Calculations on Cd2SnGeBr8 [P-1] with DFT (LDA) (remark: doubtful: it includes the strain energy of another functional's geometry) yield an energy of mixing ΔE_mix (reference states: CdGeBr₄ and CdSnBr₄, both in space group C2/m) of 3.417 meV atom⁻¹.